{"compound": "regular Ge-Ge bond near the nitrided GeO2/Ge(001) interface", "system": "1.1 Å into the Ge from interface 2, total charge 0, reaction: Ge-Ge + H2 → Ge-H + H-Ge", "method": "DFT (r2SCAN)", "remark": "one path at one site in one model; not checked against measurements", "initial-state energy relative to the isolated neutral site and gas-phase H2 [eV]": 0.27, "energy of the transition state with respect to the neutral site plus free H2 [eV]": 2.83, "energy change from the isolated neutral site and gaseous H2 to the final state [eV]": 1.08}
{"compound": "a regular In-O bond near the interface of amorphous Al2O3 on bixbyite In2O3(001)", "system": "0.3 Å into the amorphous Al2O3 from interface 1, total charge 0, reaction: In-O + H2 → In-H + H-O", "method": "DFT (r2SCAN)", "remark": "one path at one site in one model; the bonds that change differ from those named; not checked against measurements", "initial-state energy relative to the isolated neutral site and gas-phase H2 [eV]": 1.05, "energy of the transition state with respect to the neutral site plus free H2 [eV]": 1.28}
{"compound": "O monovacancy close to the am-SiO2/beta-Ga2O3(-201) heterointerface", "system": "1.0 Å into the β-Ga2O3 from interface 1, total charge 0, reaction: the O vacancy + H2 → 2 H on its cations", "method": "HISS", "remark": "one path at one site in one model; not checked against measurements", "initial-state energy relative to the isolated neutral site and gas-phase H2 [eV]": 0.07, "energy of the transition state with respect to the neutral site plus free H2 [eV]": 2.01, "energy change from the isolated neutral site and gaseous H2 to the final state [eV]": -0.34}
{"compound": "an O vacancy near the interface of amorphous HfO2 on amorphous SiO2", "system": "0.3 Å into the amorphous HfO2 from interface 1, total charge 0, reaction: the O vacancy + H2 → 2 H on its cations", "method": "RPBE", "remark": "one path at one site in one model; the H2 is bound to the site; the reactants have a lower arrangement; not checked against measurements", "initial-state energy relative to the isolated neutral site and gas-phase H2 [eV]": 0.96}
{"compound": "O vacancy close to the SiO2/Al0.25Ga0.75N interface for the two polar orientations of Al0.25Ga0.75N", "system": "1.0 Å into the amorphous SiO2 from interface 1, the metal face, (0001), of Al0.25Ga0.75N against SiO2, total charge 0, reaction: the O vacancy + H2 → 2 H on its cations", "method": "HISS", "remark": "one path at one site in one model; the reactants have a lower arrangement; not checked against measurements", "initial-state energy relative to the isolated neutral site and gas-phase H2 [eV]": 0.58}
{"compound": "regular Al–O bond near the interface between amorphous InGaZnO4 and amorphous Al2O3 on top of it", "system": "0.1 Å into the amorphous InGaZnO4 from interface 1, total charge 0, reaction: Al-O + H2 → Al-H + H-O", "method": "RPBE", "remark": "one path at one site in one model; the bonds that change differ from those named; not checked against measurements", "initial-state energy relative to the isolated neutral site and gas-phase H2 [eV]": 0.94, "energy change from the isolated neutral site and gaseous H2 to the final state [eV]": 2.45}
{"compound": "vacant O site near the boundary between non-crystalline Al2O3 and non-crystalline In3GaZn2O8", "system": "0.6 Å into the amorphous In3GaZn2O8 from interface 2, total charge 0, reaction: the O vacancy + H2 → 2 H on its cations", "method": "hybrid DFT (HSE06)", "remark": "one path at one site in one model; an end point may not be fully relaxed; not checked against measurements", "initial-state energy relative to the isolated neutral site and gas-phase H2 [eV]": 0.62, "energy of the transition state with respect to the neutral site plus free H2 [eV]": 1.23}
{"compound": "regular Hf-O bond near the interface of HfO2 on Si(001)", "system": "1.7 Å into the amorphous HfO2 from interface 1, the upper (001) face of Si against HfO2, total charge 0, reaction: among the atoms of Hf-O + H2, a step that breaks Si-O and H-H and forms Si-H, O-Hf and O-H", "method": "r²SCAN+rVV10", "remark": "one path at one site in one model; an end point may not be fully relaxed; the path dips below its start; not checked against measurements", "initial-state energy relative to the isolated neutral site and gas-phase H2 [eV]": 0.18}
{"compound": "regular C–C bond in the near-interface region of SiO2-covered 4H-SiC polar surfaces (structural model 4)", "system": "1.1 Å into the 4H-SiC from interface 1, the Si face, (0001), of 4H-SiC against SiO2, total charge 0, reaction: C-C + H2 → C-H + H-C", "method": "hybrid DFT (HSE06)", "remark": "one path at one site in one model; not checked against measurements", "initial-state energy relative to the isolated neutral site and gas-phase H2 [eV]": 0.23, "energy of the transition state with respect to the neutral site plus free H2 [eV]": 3.86, "energy change from the isolated neutral site and gaseous H2 to the final state [eV]": 0.28}
{"compound": "vacant O site near the boundary between non-crystalline SiO2 and non-crystalline InGaZnO4", "system": "5.9 Å into the amorphous SiO2 from interface 2, total charge 0, reaction: Si-Si + H2 → Si-H + H-Si", "method": "hybrid DFT (HSE06)", "remark": "one path at one site in one model; may include a change elsewhere in the stack; not checked against measurements", "initial-state energy relative to the isolated neutral site and gas-phase H2 [eV]": 0.05, "energy of the transition state with respect to the neutral site plus free H2 [eV]": 2.60, "energy change from the isolated neutral site and gaseous H2 to the final state [eV]": 0.54}
{"compound": "regular B-N bond near the interface of h-BN on monolayer WSe2", "system": "1.9 Å into the h-BN from interface 1, total charge 0, reaction: among the atoms of B-N + H2, a step that breaks H-H and forms B-H and N-H", "method": "HISS", "remark": "one path at one site in one model; may include a change elsewhere in the stack; not checked against measurements", "initial-state energy relative to the isolated neutral site and gas-phase H2 [eV]": 1.42, "energy change from the isolated neutral site and gaseous H2 to the final state [eV]": 2.73}
{"compound": "an O vacancy near the interface of amorphous HfO2 on amorphous InGa3Zn2O8", "system": "5.5 Å into the amorphous HfO2 from interface 2, total charge 0, reaction: the O vacancy + H2 → 2 H on its cations", "method": "HISS", "remark": "one path at one site in one model; the start was held apart, and is no minimum; the H2 is bound to the site; may include a change elsewhere in the stack; the path dips below its start; not checked against measurements", "initial-state energy relative to the isolated neutral site and gas-phase H2 [eV]": 0.79}
{"compound": "V_O near the interfaces of a HfO2/SiO2 bilayer on Si(001)", "system": "4.5 Å into the amorphous HfO2 from interface 2, the first interface of SiO2 with HfO2, total charge 0, reaction: the O vacancy + H2 → 2 H on its cations", "method": "RPBE", "remark": "one path at one site in one model; not checked against measurements", "initial-state energy relative to the isolated neutral site and gas-phase H2 [eV]": 0.55, "energy of the transition state with respect to the neutral site plus free H2 [eV]": 0.86, "energy change from the isolated neutral site and gaseous H2 to the final state [eV]": -0.83}
{"compound": "regular B-N bond near the interface of h-BN on monolayer MoS2", "system": "1.8 Å into the h-BN from interface 1, total charge 0, reaction: among the atoms of B-N + H2, a step that breaks H-H and forms B-H and N-H", "method": "RPBE", "remark": "one path at one site in one model; an end point may not be fully relaxed; may include a change elsewhere in the stack; not checked against measurements", "initial-state energy relative to the isolated neutral site and gas-phase H2 [eV]": 1.37, "energy change from the isolated neutral site and gaseous H2 to the final state [eV]": 2.51}
{"compound": "a regular Ga-O bond near the interface of Al2O3 on GaN(0001)", "system": "0.1 Å into the amorphous Al2O3 from interface 1, the Ga face, (0001), of GaN against Al2O3, total charge 0, reaction: Ga-O + H2 → Ga-H + H-O", "method": "r²SCAN+rVV10", "remark": "one path at one site in one model; not checked against measurements", "initial-state energy relative to the isolated neutral site and gas-phase H2 [eV]": 0.74, "energy of the transition state with respect to the neutral site plus free H2 [eV]": 1.63, "energy change from the isolated neutral site and gaseous H2 to the final state [eV]": 1.40}
{"compound": "a regular Si-Si bond near the interface of Si4O5N2 on Si(001)", "system": "0.1 Å into the amorphous Si4O5N2 from interface 2, total charge 0, reaction: Si-Si + H2 → Si-H + H-Si", "method": "DFT (r2SCAN)", "remark": "one path at one site in one model; not checked against measurements", "initial-state energy relative to the isolated neutral site and gas-phase H2 [eV]": 0.24, "energy change from the isolated neutral site and gaseous H2 to the final state [eV]": 1.34}
{"compound": "an O vacancy near the interface of SiO2 on Si0.75Ge0.25(001) strained to Si", "system": "0.9 Å into the Si0.75Ge0.25 from interface 1, total charge 0, reaction: Si-Si + H2 → Si-H + H-Si", "method": "DFT (r2SCAN)", "remark": "one path at one site in one model; the reactants have a lower arrangement; not checked against measurements", "initial-state energy relative to the isolated neutral site and gas-phase H2 [eV]": 0.18}
{"compound": "regular Si-O bond near the interface of SiO2 on GaN(1-100)", "system": "1.3 Å into the amorphous SiO2 from interface 1, total charge 0, reaction: Si-O + H2 → Si-H + H-O", "method": "hybrid DFT (HSE06)", "remark": "one path at one site in one model; not checked against measurements", "initial-state energy relative to the isolated neutral site and gas-phase H2 [eV]": 0.26, "energy of the transition state with respect to the neutral site plus free H2 [eV]": 3.12, "energy change from the isolated neutral site and gaseous H2 to the final state [eV]": 1.71}
{"compound": "vacant O site near the boundary between non-crystalline HfO2 and non-crystalline Al2O3", "system": "0.9 Å into the amorphous HfO2 from interface 1, total charge 0, reaction: among the atoms of the O vacancy + H2, a step that breaks Hf-H, Hf-H and Al-H and forms Hf-H, Hf-H and Al-H", "method": "r²SCAN+rVV10", "remark": "one path at one site in one model; not checked against measurements", "initial-state energy relative to the isolated neutral site and gas-phase H2 [eV]": -0.99, "energy change from the isolated neutral site and gaseous H2 to the final state [eV]": -0.99}
{"compound": "vacant O site near the boundary between non-crystalline HfO2 and non-crystalline In3GaZn2O8", "system": "1.2 Å into the amorphous In3GaZn2O8 from interface 1, total charge 0, reaction: the O vacancy + H2 → 2 H on its cations", "method": "DFT (r2SCAN)", "remark": "one path at one site in one model; not checked against measurements", "initial-state energy relative to the isolated neutral site and gas-phase H2 [eV]": 0.31, "energy of the transition state with respect to the neutral site plus free H2 [eV]": 1.48, "energy change from the isolated neutral site and gaseous H2 to the final state [eV]": -0.08}
{"compound": "vacant O site near the boundary between non-crystalline Al2O3 and non-crystalline InGaZn4O7", "system": "0.2 Å into the amorphous InGaZn4O7 from interface 2, total charge 0, reaction: the O vacancy + H2 → 2 H on its cations", "method": "hybrid DFT (HSE06)", "remark": "one path at one site in one model; an end point may not be fully relaxed; not checked against measurements", "initial-state energy relative to the isolated neutral site and gas-phase H2 [eV]": 0.33, "energy of the transition state with respect to the neutral site plus free H2 [eV]": 1.08}
{"compound": "regular Al–O bond near the interface between amorphous InGa3Zn2O8 and amorphous Al2O3 on top of it", "system": "0.8 Å into the amorphous Al2O3 from interface 2, total charge 0, reaction: Al-O + H2 → Al-H + H-O", "method": "DFT (r2SCAN)", "remark": "one path at one site in one model; not checked against measurements", "initial-state energy relative to the isolated neutral site and gas-phase H2 [eV]": 0.98, "energy of the transition state with respect to the neutral site plus free H2 [eV]": 1.26, "energy change from the isolated neutral site and gaseous H2 to the final state [eV]": 1.11}
{"compound": "vacant O site near the junction of Al2O3 with the (001) surface of Ge", "system": "0.4 Å into the amorphous Al2O3 from interface 1, the upper (001) face of Ge against Al2O3, total charge 0, reaction: among the atoms of the O vacancy + H2, a step that breaks Ge-H, Ge-H and Al-O and forms Ge-H, Ge-H, Ge-O, O-Al, Al-O and Al-H", "method": "RPBE", "remark": "one path at one site in one model; not checked against measurements", "initial-state energy relative to the isolated neutral site and gas-phase H2 [eV]": 1.16, "energy change from the isolated neutral site and gaseous H2 to the final state [eV]": 1.31}
{"compound": "vacant O site near the boundary between non-crystalline Al2O3 and non-crystalline SiO2", "system": "6.1 Å into the amorphous SiO2 from interface 1, total charge 0, reaction: among the atoms of Si-Si + H2, a step that breaks H-H and forms Si-H and Si-H", "method": "RPBE", "remark": "one path at one site in one model; may include a change elsewhere in the stack; not checked against measurements", "initial-state energy relative to the isolated neutral site and gas-phase H2 [eV]": 0.14, "energy change from the isolated neutral site and gaseous H2 to the final state [eV]": -2.40}
{"compound": "an O vacancy near the interface of amorphous HfO2 on amorphous InGaZn4O7", "system": "0.6 Å into the amorphous InGaZn4O7 from interface 1, total charge 0, reaction: the O vacancy + H2 → 2 H on its cations", "method": "r²SCAN+rVV10", "remark": "one path at one site in one model; the H2 is bound to the site; the reactants have a lower arrangement; not checked against measurements", "initial-state energy relative to the isolated neutral site and gas-phase H2 [eV]": 1.05}
{"compound": "a regular Si-N bond near the interface of Si3N4 on the polar faces of GaN", "system": "1.1 Å into the amorphous Si3N4 from interface 2, the N face, (000-1), of GaN against Si3N4, total charge 0, reaction: Si-N + H2 → Si-H + H-N", "method": "hybrid DFT (HSE06)", "remark": "one path at one site in one model; the bonds that change differ from those named; not checked against measurements", "initial-state energy relative to the isolated neutral site and gas-phase H2 [eV]": 0.21, "energy of the transition state with respect to the neutral site plus free H2 [eV]": 2.55, "energy change from the isolated neutral site and gaseous H2 to the final state [eV]": 0.20}
{"compound": "regular Si-O bond near the interface of orthorhombic Hf0.5Zr0.5O2(100) on amorphous SiO2", "system": "0.6 Å into the amorphous SiO2 from interface 1, total charge 0, reaction: Si-O + H2 → Si-H + H-O", "method": "HISS", "remark": "one path at one site in one model; may include a change elsewhere in the stack; not checked against measurements", "initial-state energy relative to the isolated neutral site and gas-phase H2 [eV]": -0.04, "energy of the transition state with respect to the neutral site plus free H2 [eV]": 2.78, "energy change from the isolated neutral site and gaseous H2 to the final state [eV]": 2.11}
{"compound": "O monovacancy close to the am-Al2O3/beta-Ga2O3(-201) heterointerface", "system": "1.1 Å into the β-Ga2O3 from interface 1, total charge 0, reaction: the O vacancy + H2 → 2 H on its cations", "method": "HISS", "remark": "one path at one site in one model; not checked against measurements", "initial-state energy relative to the isolated neutral site and gas-phase H2 [eV]": 2.45, "energy of the transition state with respect to the neutral site plus free H2 [eV]": 2.68, "energy change from the isolated neutral site and gaseous H2 to the final state [eV]": 1.25}
{"compound": "vacant O site near the boundary between non-crystalline ZrO2 and non-crystalline SiO2", "system": "5.4 Å into the amorphous SiO2 from interface 1, total charge 0, reaction: Si-Si + H2 → Si-H + H-Si", "method": "HISS", "remark": "one path at one site in one model; may include a change elsewhere in the stack; not checked against measurements", "initial-state energy relative to the isolated neutral site and gas-phase H2 [eV]": 0.46, "energy of the transition state with respect to the neutral site plus free H2 [eV]": 3.10, "energy change from the isolated neutral site and gaseous H2 to the final state [eV]": 0.37}
{"compound": "O vacancy near the interface of nitrided SiO2 on Si(001)", "system": "5.0 Å into the amorphous SiO2 from interface 1, total charge 0, reaction: Si-Si + H2 → Si-H + H-Si", "method": "r²SCAN+rVV10", "remark": "one path at one site in one model; not checked against measurements", "initial-state energy relative to the isolated neutral site and gas-phase H2 [eV]": -0.12, "energy of the transition state with respect to the neutral site plus free H2 [eV]": 2.23, "energy change from the isolated neutral site and gaseous H2 to the final state [eV]": 0.05}
{"compound": "a regular Si-N bond near the interface of Si2N2O on Si(001)", "system": "2.2 Å into the amorphous Si2N2O from interface 1, total charge 0, reaction: Si-N + H2 → Si-H + H-N", "method": "hybrid DFT (HSE06)", "remark": "one path at one site in one model; not checked against measurements", "initial-state energy relative to the isolated neutral site and gas-phase H2 [eV]": 0.77, "energy of the transition state with respect to the neutral site plus free H2 [eV]": 1.66, "energy change from the isolated neutral site and gaseous H2 to the final state [eV]": -0.12}
{"compound": "a regular Hf-O bond near the interface of amorphous HfO2 on amorphous In2O3", "system": "2.0 Å into the amorphous HfO2 from interface 1, total charge 0, reaction: Hf-O + H2 → Hf-H + H-O", "method": "DFT (r2SCAN)", "remark": "one path at one site in one model; may include a change elsewhere in the stack; not checked against measurements", "initial-state energy relative to the isolated neutral site and gas-phase H2 [eV]": 0.73, "energy of the transition state with respect to the neutral site plus free H2 [eV]": 1.56, "energy change from the isolated neutral site and gaseous H2 to the final state [eV]": 1.05}